Computed values

zinc-blende GaN in F-43m, (110) surface, 9.7 Å film
functional: PW91
remark: doubtful: it includes the strain energy of another functional's geometry
surface energy σ: 1.8 J/m2

wurtzite ZnTe in P63mc, no. 186, (10-10) facet, 11.1 Å film
functional: SevenNet-0 (machine-learned potential)
surface energy σ: 0.2 J/m2
measured: ZnTe (F-43m): surface energy = 0.56 J/m² ((110) face, fracture energy, fracture experiments)

PdHfSi in Pnma, no. 62, (010) facet, 5.8 Å film
functional: PBE
surface energy σ: 2.2 J/m2

Cu5Mg3 in Amm2, no. 38, (010) facet, 12.0 Å film
functional: PET-MAD-S 1.6 (machine-learned potential)
surface energy σ: 1.5 J/m2

TiSi in Cmmm, no. 65, (010) facet, 10.5 Å film
functional: WC
remark: doubtful: it includes the strain energy of another functional's geometry
surface energy σ: 1.4 J/m2

wurtzite GaSb in P63mc, no. 186, (11-20) facet, 6.5 Å film
functional: SevenNet-l3i5 (machine-learned potential)
surface energy σ: 0.3 J/m2

In2AlAsSb2 in P3m1, (11-20) surface, 9.0 Å film
functional: r2SCAN
remark: doubtful: it includes the strain energy of another functional's geometry
surface energy σ: 0.4 J/m2

ordered HgS0.5Se0.5 in P3m1, no. 156, (11-20) facet, 6.4 Å film
functional: PET-OMAD-S (machine-learned potential)
surface energy σ: 0.2 J/m2

Ta6Mo in C2/m, (001) surface, 7.2 Å film
functional: EAM (force field)
surface energy σ: 2.4 J/m2

TaC in P63mc, no. 186, (11-20) facet, 3.4 Å film
functional: PBE
surface energy σ: 2.1 J/m2
measured: TaC (phase not stated): mean surface energy = 1.29 J/m² (1373 K)

Mg3Ru2 in P4132, (001) surface, 3.4 Å film
functional: PET-MAD-S 1.6 (machine-learned potential)
surface energy σ: 1.5 J/m2

orthorhombic PbCl2, (100) facet, 11.3 Å film
functional: PET-MAD-S 1.6 (machine-learned potential)
surface energy σ: 0.4 J/m2

bcc Fe, (111) facet, 6.5 Å film
functional: PBEsol
remark: doubtful: it includes the strain energy of another functional's geometry
surface energy σ: 3.1 J/m2
measured: Fe (δ, Im-3m): mean surface energy = 2.22 J/m² (high temperature, near melting point)

MoW2Si6 in C222, no. 21, (001) facet, 6.6 Å film
functional: revPBE
remark: doubtful: it includes the strain energy of another functional's geometry
surface energy σ: 1.9 J/m2

SiC3 in R3m, no. 160, (11-20) facet, 4.2 Å film
functional: r2SCAN
remark: doubtful: it includes the strain energy of another functional's geometry
surface energy σ: 1.9 J/m2

dhcp Al, (0001) facet, 11.6 Å film
functional: PBE
remark: doubtful: it includes the strain energy of another functional's geometry
surface energy σ: 0.8 J/m2
measured: Al (Fm-3m): mean surface energy = 0.98 J/m²